{"formula": "bare Ru(0001) vs. amorphous Si3N4 (4.3 nm⁻² NH2, 4.3 nm⁻² NH)", "case": "initial uptake of tricarbonyl(2,3-dimethylbutadiene)ruthenium after the inhibitor acetylacetone (enol) (100 Pa; a full layer wherever it stays), under 10 Pa of precursor", "xc": "transition-state theory on r2SCAN+rVV10 (no better than guessing on published processes)", "remark": "this method missed its lab check on sticking probabilities; first steps on ideal surfaces, not a film's selectivity; one patch of a glass that a learned potential made; the slab has a lower form; this approach missed its lab check on selectivity; uptake on Ru(0001) may be too high", "base-10 logarithm of the uptake rate on Ru(0001) relative to Si3N4 at 150 °C": -2.0, "base-10 logarithm of the uptake rate on Ru(0001) relative to Si3N4 at 250 °C": -2.1, "base-10 logarithm of the uptake rate on Ru(0001) relative to Si3N4 at 350 °C": -2.2}